DFT results

Formula	Space group	System	Theory	Remark	Result
amorphous La2Si2O7	-	reaction La-O + HCl → La-Cl + H-O of one molecule with one La-O bond, at one 2.46 Å bond picked as typical, with the attacked La bonded to 6 O, and the leaving O to 1 Si and 2 La at angles of 120° and 132° to the bond	PBE0-D3(BJ) on r2SCAN+rVV10 geometries	a learned potential made the glass	calculated gap of the cell at Γ (before the molecule comes) 6.68 eV
hydroxylated bixbyite Y2O3(111) surface with 3.1 bridging OH groups per nm²	-	Cl atom (in Cl3Hf; bonded to Hf; accepting an H bond from O) of reacted HfCl4 (split into Cl3Hf (on O and Y) and Cl (on Y)), θ = 0.52 nm⁻²	PBEsol ΔSCF on r2SCAN+rVV10 geometries	not checked against measurements; other products may be lower	core-level Cl 2p3/2 binding-energy shift (relative to Cl bonded to Hf in gaseous HfCl4) -3.89 eV
H-covered 4H-SiC(0001) face (H:Si = 1:1 in the top layer) after 3.1 H per nm² are replaced by Br	-	in-plane supercell area: 0.98 nm2	r2SCAN+rVV10	from a provisional projection; on the hexagonally stacked one of this polytype's two terraces	mean ICOHP of the intact back bonds to C before the modification (surface Si bonded to 1 Br of the added atoms) -7.02 eV; mean ICOHP of the intact back bonds to C after the modification (surface Si bonded to 1 Br of the added atoms) -7.17 eV
a-InZnO (In:Zn = 2:1)	-	O atom (bonded to 3 In and 1 Zn; 3.03 Å from the defect) at interstitial H (charge -1; as a hydroxyl; nearest metals In at 2.4 Å, In at 2.7 Å, In at 2.7 Å, In at 3.3 Å and In at 3.4 Å)	LAK on r2SCAN geometries	such values missed their lab check; a learned potential made the glass; it may ionize in a larger cell; metals trap two of the electrons, and in HSE06 such forms are almost never as stable as charge +1	quadrupole coupling C_Q of ¹⁷O 2.67 MHz
the gas-phase dissociative electron attachment e⁻ + LaEt3 → LaEt2 + C2H5⁻	-	-	r2SCAN-D4//ωB97X-D3(BJ)	not checked against measurements	thermochemical threshold energy at 0 K 2.92 eV
a-GaZnO (Ga:Zn = 1:5)	-	metal with a share of the trapped electrons at an O vacancy (charge 0)	HSE06 on r2SCAN geometries	such values missed their lab check; a learned potential made the glass	size of the quadrupole coupling C_Q of ⁷¹Ga (mean over 17 sites where that is Ga) 18.6 MHz; size of the quadrupole coupling C_Q of ⁷¹Ga (lowest of 17 sites where that is Ga) 9.4 MHz; size of the quadrupole coupling C_Q of ⁷¹Ga (highest of 17 sites where that is Ga) 31.2 MHz; scatter (1σ) of the size of the quadrupole coupling C_Q of ⁷¹Ga (over 17 sites where that is Ga) 5.7 MHz
bare θ-TaN(0001), ending in Ta	-	ordered monolayer of the amine C6H7N (R-NH2 → RNH2*, R = phenyl), areal density 4.48 nm⁻², 2-molecule supercell	r2SCAN+rVV10 on rev-vdW-DF2 geometries	not checked against measurements	work function of the uncoated surface 5.24 eV
hydroxylated monoclinic HfO2(-111) surface (2.3 terminal OH/nm², 2.3 bridging OH/nm²)	-	Zr atom (in C7H12NOZr; bonded to O, N and 5 C, and to 2 O of the surface) of the adsorbed product of the step O-Zr(C5H5)(NMe2)2* + H2O → O-Zr(C5H5)(NMe2)(OH)* + HNMe2 (earlier: ZrCp(NMe2)3 binds at O-H and loses NMe2 as HNMe2), θ = 0.76 nm⁻²	PBEsol ΔSCF on r2SCAN+rVV10 geometries	not checked against measurements; the product may have lower forms; less sure for a transition metal in a compound	core-level Zr 3d5/2 binding-energy shift (relative to Zr bonded to 3 N and 5 C in gaseous ZrCp(NMe2)3) 0.87 eV
SrF2	Fm-3m	cleavage on the (211) plane, fluorite-type structure, cut between atomic planes 1.18 Å apart, with Sr and F outermost on both sides	DFT (r2SCAN)	not checked against measurements	rigid work of separation (both faces together, unrelaxed) 2.42 J/m²; peak traction (in rigid separation) 12.0 GPa; opening at the peak traction 0.68 Å; rigid work of separation per broken bond 0.39 eV
reaction Zr(N(CH3)2)3(Cp)* → Zr(N(CH3)2)3* + (Cp)* on Al-terminated D023-ZrAl3(110)	-	-	optB88-vdW//rev-vdW-DF2	this method puts whole depositions too far uphill	reaction energy (each species adsorbed separately) -0.64 eV
InSb (F-43m) with Bi on 6.25% of the Sb sites (9.0×10²⁰ cm⁻³)	-	periodic array of neutral dopants, at the undoped r2SCAN+rVV10 lattice, no spin-orbit coupling	LAK on r2SCAN geometries	the same calculation in HSE06 missed its lab check	calculated change in the band gap on doping (between the host-like band edges) -0.095 eV
Tl-doped InP (F-43m, 6.25% of In sites substituted, 1.2×10²¹ cm⁻³)	-	periodic dopant array, charge state q = 0, cell fixed to the undoped r2SCAN+rVV10 lattice, no SOC	DFT (r2SCAN)	not checked against measurements	band velocity relative to the undoped band's (corrected for the array's band folding, conduction band, at the level that one electron per dopant would reach) 1; spectral weight kept by the unfolded band (conduction band, at the level that one electron per dopant would reach) 73 %; share of the band on Tl (conduction band, at the level that one electron per dopant would reach) 15 %; share of the band on the replaced atom before doping (conduction band, at the level that one electron per dopant would reach) 3.7 %
copper	Fm-3m, cubic	pair of substitutional Co and Ti atoms on the Cu sublattice, supercell with 108 lattice sites	PBEsol on rescaled r2SCAN geometries	not checked against measurements; the functionals find different magnetic states; only an order of magnitude, with no vibrational entropy	log10 of the equilibrium pairing constant (the pairs' concentration over the product of the lone atoms', all per host atom, in dilute solution at 100 °C) 7.3; log10 of the equilibrium pairing constant (the pairs' concentration over the product of the lone atoms', all per host atom, in dilute solution at 400 °C) 4.5
wurtzite aluminum nitride	P63mc, hexagonal	Si substitutional on Al adjacent to a Be substitutional on Al (Si(Al)–Be(Al)), energetically preferred configuration in each charge state	DFT (r2SCAN)	not checked against measurements	relaxation volume (charge 0) -7.6 Å³; slope of the formation energy with tensile biaxial strain in the (001) plane (charge 0) 153 meV/%; slope of the formation energy with tensile strain under uniaxial stress along [100] (charge 0, minimum over orientations) 49 meV/%; slope of the formation energy with tensile strain under uniaxial stress along [100] (charge 0, maximum over orientations) 63 meV/%
zinc-blende gallium phosphide	-	missing Ga atom adjacent to a N substitutional on P (V(Ga)–N(P)), charge -3, atom: N with 3 Ga at 1.91 Å, part of the defect	HSE06 ΔSCF on r2SCAN geometries	such values missed their lab check; one k-point can split like atoms by about 0.3 eV	core-level N 1s binding-energy shift (relative to N on P's site at charge 0) -2.19 eV
surface reaction N2H4(ads) + Cl(ads) → NH2NH(ads) + HCl(ads) on Ru(0001) bearing 5.9 preadsorbed Cl per nm²	-	periodic surface cell of 1.02 square nanometres	rev-vdW-DF2	-	N-H distance in the transition state (breaking bond) 1.51 Å; H-Cl distance in the transition state (forming bond) 1.43 Å; magnitude of the transition state's imaginary frequency (rigid slab) 304 cm-1; net Bader charge on the adsorbate in the transition state -0.34 e; zero-point correction to the forward barrier -0.18 eV